First-principles data

HSE06//r2SCAN+rVV10 predicts that (1-102)-oriented α-Al2O3 with 4.1 HBr/nm² adsorbed on a previously adsorbate-free surface (surface unit cell of 1.22 nm²) has a highest occupied level of the slab's upper half (relative to vacuum) of -8.49 eV and a lowest unoccupied level of the slab's upper half (relative to vacuum) of -2.58 eV.
PBEsol on HSE06 geometries predicts that a Hg-for-Ga substitution in beta-gallium sesquioxide (space group No. 12) (charge 0, spin 1/2, on the Ga site with 6 O at a mean 2.00 Å, about C1 symmetry, nucleus: Ga with 4 O at 1.83 to 1.85 Å, 3.32 Å from the atom with the most spin) (remark: the isotropic part lacks core polarization) has an isotropic ⁶⁹Ga hyperfine coupling a of -19.8 MHz and an axial ⁶⁹Ga hyperfine coupling b (A∥ = a + 2b) of 1.63 MHz.
PBEsol on HSE06 geometries gives an Al-for-Si substitution in zircon-type ZrSiO4 (charge +1, spin 1, about C2 symmetry, nucleus: O with 1 Si at 1.63 Å and 2 Zr at 2.13 to 2.32 Å, 2.79 Å from the atom with the most spin, mean of 2 alike) (remark: a lower, rearranged state exists; not a gapped ground state in this method) an isotropic ¹⁷O hyperfine coupling a of -1.72 MHz, an axial ¹⁷O hyperfine coupling b (A∥ = a + 2b) of -2.86 MHz, a quadrupole coupling eQVzz/h of ¹⁷O of 2.44 MHz and a net spin on the atom (in its Voronoi cell) of 0.046 electrons.
r2SCAN predicts that the complex formed by an interstitial H atom and an interstitial H atom in α-quartz germanium(IV) oxide (q = 0, point group C2) has a bond length H-H (at the defect) of 0.736 Å and a net spin moment of 0 μB.
transition-state theory on PBEsol with r2SCAN+rVV10's prefactor predicts that a single Ti adatom on monolayer h-BN under 3% of biaxial tension (remark: the same calculation in r2SCAN+rVV10 missed its lab check on barriers; a closer site of lower spin may have been missed) has a rate per path of hopping in the easiest direction (25 °C) of 3.1e+07 s⁻¹, a rate per path of hopping in the easiest direction (100 °C) of 3.5e+08 s⁻¹, a rate per path of hopping in the easiest direction (250 °C) of 5.4e+09 s⁻¹ and a rate per path of hopping in the easiest direction (400 °C) of 2.5e+10 s⁻¹.
r2SCAN ΔSCF predicts that an Al atom (bonded to 5 O at 1.75 to 1.99 Å; bonded to the added O; 3.8 Å into the amorphous Al2O3 from the electrode's outer plane) at interstitial O (2.0 Å into the amorphous Al2O3 from the electrode's outer plane) in a stack of amorphous Al2O3 between TaN(001) electrodes with 4.8 more O per nm² (remark: atoms' shifts narrowly missed their lab check; one small model of the interface; the stack has a lower, rebuilt form; includes a wider rearrangement of the stack; atoms move off their sites; the shift's zero is unsure by a few tenths of an eV; the frozen core made Al's shifts 12% off in test molecules) has a core-level Al 2p binding-energy shift (relative to the mean line 3 to 5.5 Å from the metal in the amorphous Al2O3 without the defect) of -0.77 eV.
rev-vdW-DF2 predicts that adsorbed CH4 on Al-terminated NiAl(100) has a C-H bond length within the adsorbate of 1.10 Å.
HSE06 ΔSCF on r2SCAN+rVV10 geometries predicts that a Cl atom (bonded to Si) of intact adsorbed SiHCl3 on bare anatase TiO2(101) (coverage 0.86 per nm²) (remark: its lab check passed, but had no case like this; at best metastable, as a reacted form is lower) has a core-level Cl 2p3/2 binding energy (from the vacuum level of the adsorbate-free surface, calibrated to one measured line) of 206.19 eV.
PBEsol on HSE06 geometries gives the complex formed by a Ca-for-Al substitution and an interstitial H atom in wurtzite aluminium nitride (charge +1, spin 1/2, about C1 symmetry, nucleus: Al with 4 N at 1.85 to 1.94 Å, 1.94 Å from the atom with the most spin) a quadrupole coupling eQVzz/h of ²⁷Al of 7.85 MHz and a net spin on the atom (in its Voronoi cell) of 0.001 electrons.
binary-encounter-Bethe (BEB) theory on Hartree-Fock orbitals with an ωB97M-V threshold gives gaseous IrCp(CO)(NCMe) (name: (acetonitrile)(carbonyl)(cyclopentadienyl)iridium) (remark: not checked against measurements) a total electron-impact ionization cross section at 8 eV of 0.130 Å², a total electron-impact ionization cross section at 10 eV of 0.660 Å², a total electron-impact ionization cross section at 12 eV of 1.76 Å², a total electron-impact ionization cross section at 15 eV of 3.81 Å², a total electron-impact ionization cross section at 20 eV of 8.42 Å² and a total electron-impact ionization cross section at 30 eV of 16.0 Å².
r2SCAN gives the complex formed by a Hf-for-Al substitution and a Sr-for-La substitution in rhombohedral perovskite lanthanum aluminium oxide (charge 0, atom: Sr with 12 O at 2.54 to 3.00 Å and 2 Al at 3.18 to 3.24 Å, part of the defect) a Bader charge of Sr (ground state) of 1.60 e.
rev-vdW-DF2 gives Al(CH3)2Cl on the CH3O-modified Al3Ta(110) slab (aluminum termination, initial CH3O surface density 8.6 per nm²) (1.4 nm² surface supercell) (remark: an adsorbed state may be short-lived; the layer has a lower arrangement that the search missed) a longest Al-C bond length within the adsorbate of 1.96 Å and a Al-Cl bond length within the adsorbate of 2.15 Å.
transition-state theory on rev-vdW-DF2//r2SCAN+rVV10 gives the reaction Si3H8(g) → Si3H7* + H* (dissociative adsorption) at the two atoms of one dimer (bare Si and bare Si) on 2×1-reconstructed Si(001) with all other surface sites terminated by Cl (2.36 nm² surface cell) (remark: r2SCAN+rVV10 missed its lab check on barriers) a log10 of the rate constant of crossing the barrier in s⁻¹ (from the adsorbed state, 800 °C) of 10.9 and a log10 of the rate constant of crossing the barrier in s⁻¹ (from the adsorbed state, 1000 °C) of 11.2.
r2SCAN + transition-state theory gives H_O in a-InGaO (In:Ga = 2:1) (averaged over sites) (remark: a learned potential made the glass; not checked against measurements; in r2SCAN it would probably ionise first at some sites) a log10 of the lowest-barrier hop's rate per second (charge +1, H moves among the metals, at 100 °C) of -9.3, a log10 of the lowest-barrier hop's rate per second (charge +1, H moves among the metals, at 250 °C) of -2.9 and a log10 of the lowest-barrier hop's rate per second (charge +1, H moves among the metals, at 400 °C) of 0.7.
r2SCAN+rVV10 gives the reaction SiH3Cl(g) → SiH3* + Cl* (dissociative adsorption; SiH3 goes to the Ge atom and Cl to the Sn atom) at the two atoms of one dimer (bare Ge and bare Sn) on otherwise H-covered Ge(001)-2×1 (2.56 nm² cell) a zero-point correction to the activation barrier (from the adsorbed state) of -0.03 eV, a zero-point correction to the transition-state energy (relative to the separated reactants) of 0.00 eV, a zero-point correction to the adsorption energy before reaction of 0.03 eV and a zero-point correction to the reaction energy (from the separated reactants to the product) of 0.00 eV.
HSE06 (relaxed in HSE06) gives interstitial H in amorphous In-W oxide (In:W = 5:1) (165-atom sample no. 6, Fermi level at the conduction band minimum, against ½H2) (remark: a learned potential made the glass; not checked against measurements; includes a lasting rearrangement of the glass) a formation energy at the most stable site (charge -1, as a hydroxyl beside two trapped electrons) of -0.34 eV.
rev-vdW-DF2 predicts that an ordered monolayer of the phosphonic acid C18H39O3P (R-PO(OH)2 → RPO3H* + ½ H2, R = octadecyl) on bare ZrN(100) (3.18 molecules per nm², 1 per cell) (remark: this kind of calculation missed its lab check; such changes were mostly too negative) has a change in work function on coating of 0.15 eV.
r2SCAN predicts that Al3Sc (space group Pm-3m) (L12 structure, under a constant hydrostatic tension of 2 GPa, in tension along [100], other stresses relaxed, stress and strain counted from the hydrostatic state) (remark: past the first instability in r2SCAN) has a shortest Al-Al distance (among the unstrained crystal's neighbours, at the highest stress) of 2.82 Å, a longest Al-Al distance (among the unstrained crystal's neighbours, at the highest stress) of 3.30 Å, a shortest Al-Sc distance (among the unstrained crystal's neighbours, at the highest stress) of 2.82 Å and a longest Al-Sc distance (among the unstrained crystal's neighbours, at the highest stress) of 3.30 Å.
r2SCAN on HSE06 geometries gives Os on Ga's site in InGaZnO4 (space group P2/m) (Ga and Zn ordered in rows, charge 0, spin 3/2, about Cs symmetry, nucleus: Ga with 5 O at 1.84 to 2.24 Å, 3.44 Å from the atom with the most spin, mean of 2 alike) (remark: the isotropic part lacks core polarization; in a test radical the isotropic part was over 25% off the all-electron value) an isotropic ⁶⁹Ga hyperfine coupling a of 62.0 MHz and an axial ⁶⁹Ga hyperfine coupling b (A∥ = a + 2b) of 2.34 MHz.
r2SCAN+rVV10//rev-vdW-DF2 gives the reaction Ti(N(CH3)2)3(Cp)* → Ti(N(CH3)2)2(Cp)* + N(CH3)2* on Si-terminated C54-TiSi2(111) precovered with 17.6 Ti per nm² (1.82 nm² surface supercell) (remark: the same calculation in rev-vdW-DF2 missed its lab check on clean surfaces' barriers; the program warned about an electronic state; an adsorbed state may be short-lived; the surface itself rearranges) an activation barrier from the adsorbed reactant of 0.64 eV.
r2SCAN on HSE06 geometries predicts that the complex formed by a N-for-O substitution and an Y-for-Hf substitution in hafnium(IV) silicate (space group No. 141) (charge 0, spin 1, about Cs symmetry, nucleus: Y with 7 O at 2.19 to 2.38 Å and 1 N at 2.68 Å, part of the defect, 2.68 Å from the atom with the most spin) has a net spin on the atom (in its Voronoi cell) of 0.012 electrons.
LAK on r2SCAN geometries predicts that an O atom (bonded to 1 Ga and 2 Zn at 1.84 to 1.94 Å) (the lower in coupling of 2 such) in amorphous gallium zinc oxide with an atomic Ga:Zn ratio of 1:2 (undefected host, quenched structure no. 5) (remark: such values missed their lab check; a learned potential made the glass) has a quadrupole coupling C_Q of ¹⁷O of 4.90 MHz.
LAK on r2SCAN geometries predicts that the 18 In atoms in amorphous In-Ga-Zn-O (In:Ga:Zn = 1:1:2) (undefected host, quenched structure no. 7) (remark: such values missed their lab check, which had only other elements; a learned potential made the glass) has a mean size of the quadrupole coupling C_Q of ¹¹⁵In (over all) of 202 MHz, a mean size of the quadrupole coupling C_Q of ¹¹⁵In (over the 6 bonded to 5 O) of 209 MHz and a mean size of the quadrupole coupling C_Q of ¹¹⁵In (over the 11 bonded to 6 O) of 197 MHz.
r2SCAN gives indium diffusion in bulk body-centered cubic molybdenum (remark: this method missed its lab check) an energy of the substitutional In above the most stable state of In there of 0.00 eV and an energy of the pair of substitutional In and a vacancy on Mo sites above the most stable state of In there of 2.49 eV.
r2SCAN on HSE06 geometries predicts that the complex formed by a Mg-for-Hf substitution and an interstitial Cu atom in monoclinic hafnium(IV) oxide (space group No. 14) (charge 0, spin 1/2, about C1 symmetry, nucleus: O with 1 Cu at 1.93 Å and 3 Hf at 2.12 to 2.19 Å, 1.93 Å from the atom with the most spin) has a quadrupole coupling eQVzz/h of ¹⁷O of -2.91 MHz and a net spin on the atom (in its Voronoi cell) of 0.091 electrons.
r2SCAN molecular dynamics gives the recoil ejection of SO2 from the surface of O-modified monolayer MoS2 (11.5 O/nm²) (2.747 eV recoil of SO2 as a whole along the outward surface normal, 2 S-O bonds to the surface, S 3.55 Å below the highest atom, 1.40 nm² cell, 0 K, single trajectory, departing fragment = kicked atoms plus any ligands still attached, minus any atoms that broke away) (remark: may be off, as the trajectory didn't conserve energy well) a magnetic moment within the departing fragment's atomic spheres (at 20.04 fs) of 0.00 μB, a magnetic moment within the departing fragment's atomic spheres (at 50.04 fs) of 0.01 μB, a magnetic moment within the departing fragment's atomic spheres (at 98.04 fs) of 0.00 μB, a magnetic moment within the departing fragment's atomic spheres (at 161.04 fs) of 0.00 μB, a magnetic moment within the departing fragment's atomic spheres (at 227.04 fs) of 0.00 μB and a magnetic moment within the departing fragment's atomic spheres (at 302.03 fs) of 0.00 μB.
ωB97M-V//ωB97X-D3(BJ) gives the gas-phase oxidative addition Ru(CH2CHCH2)2 + CH3CH2I → Ru(CH2CHCH2)2(C2H5)I (remark: this method missed its lab check on activation energies; part of the path wasn't followed, so the barrier may be higher; backside and radical paths weren't searched) an activation enthalpy at 298 K (from separated reactants, singlet path) of -41.9 kJ/mol.
detailed balance with unit sticking on r2SCAN+rVV10//rev-vdW-DF2 gives CO* on Si/Ti-terminated Ti5Si3(0001) (remark: the same calculation in rev-vdW-DF2 missed its lab check on binding energies; run without spin, with rev-vdW-DF2's change with spin added; the program warned about an electronic state) a log10 of the desorption rate constant in s⁻¹ (200 °C) of -12.2, a log10 of the desorption rate constant in s⁻¹ (300 °C) of -7.1 and a log10 of the desorption rate constant in s⁻¹ (400 °C) of -3.6.
r2SCAN on r2SCAN+rVV10 geometries gives 2H-MoTe2 (P63/mmc) substitutionally doped with niobium to 2.6×10²⁰ cm⁻³ (2% of the molybdenum sites) (non-SOC calculation, bulk layered phase, ordered array of charge-neutral dopants, undoped lattice constants from r2SCAN+rVV10) (remark: not checked against measurements) an energy of the conduction valley at K relative to the band edge (undoped host) of 0.138 eV, a change on doping in the energy of the conduction valley at K relative to the band edge of 0.005 eV, a depth of the valence valley at K below the valence band edge (undoped host) of 0.071 eV and a change on doping in the depth of the valence valley at K below the valence band edge of -0.015 eV.
transition-state theory on r2SCAN+rVV10 gives one NO molecule in Si36O75H6 model of amorphous SiO2 with a 1:6 OH-to-Si ratio (closest guest–host pair O···H at 2.03 Å, in one cell's bottleneck centred 1.18 Å from the nearest atom of the glass without the guest) (remark: not checked against measurements; the glass is a bond-switching model; the search can miss sites where the gas takes an electron or reacts; what the saddle joins is unconfirmed; the top is approximate, as no saddle converged; uncertain by an order of magnitude or more; a real film may be far more permeable) a log10 of the permeability in mol/(m s Pa) (that cell's, dilute gas, 25 °C) of -24.0, a log10 of the permeability in mol/(m s Pa) (that cell's, dilute gas, 200 °C) of -20.8 and a log10 of the permeability in mol/(m s Pa) (that cell's, dilute gas, 400 °C) of -19.0.
r2SCAN predicts that an O atom (bonded to 4 In; 3.70 Å from the defect) at interstitial H (charge +1; as a hydroxyl; nearest metals Ga at 2.5 Å, In at 2.6 Å, In at 2.6 Å, In at 2.9 Å and In at 3.1 Å) in amorphous In-Ga-Zn-O (In:Ga:Zn = 5:1:3) (remark: not checked against measurements; a learned potential made the glass; without the cell's charged background, about 0.2 eV higher per unit of positive charge; with the core hole its sign may differ) has an initial-state O 1s binding-energy shift (relative to its element's mean in the defect-free film) of 0.21 eV and an initial-state O 1s binding-energy shift (relative to the same atom without the defect) of 0.29 eV.
rev-vdW-DF2 predicts that the reaction CH3C(CH)O* + O* → CH3C(C)O* + OH* on the Pt(111) surface (remark: this method missed its lab check; a lower path, on which other bonds change too, may exist) has an activation barrier from the separately adsorbed reactants of 1.40 eV.